First-principles data

r2SCAN+rVV10 gives the band of the rock of CH3 bonded to N (mixed with the antisymmetric deformation of CH3 bonded to N; the highest in wavenumber of 4 such; one mode per cell) at the reacting site after the step SiMe3(NMe2) → SiMe3* + NMe2* on bare α-quartz SiO2(0001) reconstructed with surface Si-O-Si bridges (1.4 nm² per periodic cell) (remark: not checked against measurements; the product may have lower forms) an infrared intensity (per cell, field normal to the surface) of 23 km/mol.
rev-vdW-DF2 predicts that the band of the Ge-H stretch of GeH bonded to three Si (one mode per cell) at the reacting site before the step H* + H* → H2(g) (at an adatom and the nearest rest atom (Si-H and Ge-H)) on otherwise clean Si(111)-2×2 with adatoms (1.5 nm² cell) (remark: not checked against measurements) has an infrared intensity (per cell, field normal to the surface) of 13 km/mol.